Computed values

Cl substituting for S (site 4 of 4) in W3MoS4Se2Te2 (P3m1) (1 in 16) was studied in DFT-PBEsol (remark: doubtful), where its total spin moment per cell equals 0.000 Bohr magnetons and its maximum atom-resolved spin moment equals 0.000 Bohr magnetons.

Within DFT-r2SCAN, a neutral potassium monovacancy (VK) (site 2 of 2) in K3CoN6O12 (Fm-3, #202) (simulation box of 44 atoms) is found to have a total spin moment per cell of 1 Bohr magnetons and a maximum atom-resolved spin moment of 0.052 Bohr magnetons.

Within DFT-PBEsol, a substitutional indium impurity at the germanium site (InGe) in K3H2GeNO3 (P-1, #2) (1 out of 4) is found to have a total spin moment per cell of 1 Bohr magnetons and a maximum atom-resolved spin moment of 0.330 Bohr magnetons.

A substitutional lithium impurity at the platinum site (LiPt) in Cs3PtH5 (P4/mbm, #127) (1 out of 4) was studied in DFT-PBEsol, where its total spin moment per cell equals 0.999 Bohr magnetons and its maximum atom-resolved spin moment equals 0.092 Bohr magnetons.

Within rVV10, a substitutional antimony impurity at the tellurium site (SbTe) in Zn4Se3Te (Pmm2, #25) (1 out of 4) (remark: doubtful: the moment doesn't fit the electron count, so bands are partly filled on this k-mesh) is found to have a total spin moment per cell of 0.573 Bohr magnetons and a maximum atom-resolved spin moment of 0.102 Bohr magnetons.

Within DFT-PBEsol, a substitutional palladium impurity at the nickel site (PdNi) in wolframite NiWO4 (25% Pd doping) (remark: not the ground state) is found to have a total spin moment per cell of 4.001 Bohr magnetons and a maximum atom-resolved spin moment of 1.492 Bohr magnetons.

Within DFT-r2SCAN, a neutral H vacancy in K2NaCrH6 (Fm-3m) (30-atom cell) is found to have a total spin moment per cell of 9.996 Bohr magnetons and a maximum atom-resolved spin moment of 3.497 Bohr magnetons.

Within MVS, a neutral N-on-Ag antisite in AgCN4H4 (P-1) (40-atom cell) is found to have a total spin moment per cell of 2.006 Bohr magnetons.

Within DFT (LDA), a neutral Ge vacancy (next to 1 Ge, 1 Si and 2 Sn) in SnGe5Si8 (Cm) (42-atom cell) (remark: doubtful) is found to have a total spin moment per cell of 0.492 Bohr magnetons and a maximum atom-resolved spin moment of 0.074 Bohr magnetons.

Mn substituting for Y in fergusonite YNbO4 (1 in 4) was studied in DFT-PBEsol, where its total spin moment per cell equals 4 Bohr magnetons and its maximum atom-resolved spin moment equals 3.283 Bohr magnetons.

Within TM, a substitutional tellurium impurity at the bromine site (TeBr) (next to 2 K, 3 Rb and 1 Tl) in Rb2KTlBr4 (P2/m, #10) (1 out of 16) is found to have a total spin moment per cell of 1 Bohr magnetons and a maximum atom-resolved spin moment of 0.332 Bohr magnetons.

Within SCAN+rVV10, a neutral bismuth self-interstitial (Bi_{i}) in elpasolite Cs2NaBiCl6 (simulation box of 30 atoms) (remark: doubtful) is found to have a total spin moment per cell of 0.334 Bohr magnetons and a maximum atom-resolved spin moment of 0.070 Bohr magnetons.

Within DFT-r2SCAN, a substitutional tellurium impurity at the tantalum site (Te_{Ta}) in Ta2VO6 (P4_2/mnm, #136) (12.5% Te doping) (remark: not the ground state) is found to have a total spin moment per cell of 11 Bohr magnetons and a maximum atom-resolved spin moment of 2.132 Bohr magnetons.

Cu substituting for Co in MnCo2Sn (Fm-3m) (1 in 16) was studied in DFT-PBEsol (remark: doubtful), where its total spin moment per cell equals 39.53 Bohr magnetons.

A substitutional lanthanum impurity at the calcium site (LaCa) (8-fold site) in Ca4IrO6 (R-3c, #167) (1 out of 16) was studied in DFT-r2SCAN, where its total spin moment per cell equals 3 Bohr magnetons and its maximum atom-resolved spin moment equals 0.440 Bohr magnetons.

Within DFT-r2SCAN, a neutral O vacancy (next to 2 Al and 2 Ni) in NiAl2O4 (Imma) (28-atom cell) is found to have a total spin moment per cell of 8 Bohr magnetons and a maximum atom-resolved spin moment of 1.642 Bohr magnetons.

Within DFT-PBEsol, a substitutional rhodium impurity at the germanium site (RhGe) in Ni2GeO4 (Fd-3m, #227) (1 out of 4) (remark: doubtful) is found to have a total spin moment per cell of 11 Bohr magnetons and a maximum atom-resolved spin moment of 1.440 Bohr magnetons.

A substitutional zinc impurity at the nickel site (ZnNi) in O1-NiO2 (16.7% Zn doping) was studied in DFT (LDA), where its total spin moment per cell equals 2 Bohr magnetons and its maximum atom-resolved spin moment equals 0.234 Bohr magnetons.

A substitutional titanium impurity at the antimony site (TiSb) in stephanite (Ag5SbS4) (1 out of 4) was studied in DFT (LDA), where its total spin moment per cell equals 0.998 Bohr magnetons and its maximum atom-resolved spin moment equals 0.803 Bohr magnetons.

Within DFT (LDA), a substitutional titanium impurity at the antimony site (TiSb) in Na2ScSbTe4 (P2/m, #10) (1 out of 4) is found to have a total spin moment per cell of 0.997 Bohr magnetons and a maximum atom-resolved spin moment of 0.823 Bohr magnetons.

Cu substituting for Mg in MgAl2O4 spinel (Fd-3m) (12.5% Cu) was studied in rSCAN, where its total spin moment per cell equals 1 Bohr magnetons and its maximum atom-resolved spin moment equals 0.665 Bohr magnetons.

WIrCo2 (Ama2, #40) was studied in DFT-HSE06, where its total spin moment per cell equals 19.68 Bohr magnetons and its maximum atom-resolved spin moment equals 1.705 Bohr magnetons.

A neutral Se-on-Ge antisite (site 6 of 6) in Ge6SSe4Te (P3m1) (48-atom cell) was studied in DFT-r2SCAN (remark: doubtful: the moment doesn't fit the electron count, so bands are partly filled on this k-mesh), where its total spin moment per cell equals 1.874 Bohr magnetons and its maximum atom-resolved spin moment equals 0.786 Bohr magnetons.

A substitutional carbon impurity at the oxygen site (CO) (next to 4 Ca) in pyrochlore Ca2Nb2O7 (1 out of 28) was studied in DFT-r2SCAN, where its total spin moment per cell equals 2.078 Bohr magnetons.